When a slab model of the (100) surface of intermetallic YIn6 (about 10 Å thick, with Ga for the outermost In) is calculated with r²SCAN, the density of states within about 0.2 eV of the Fermi level is 0.442 states/eV per atom. We ran r²SCAN on intermetallic La3Rh2NiSn3(10-10) [P-62m] (6.5 Å film) and found that its density of states within about 0.2 eV of the Fermi level is 0.497 states/eV per atom.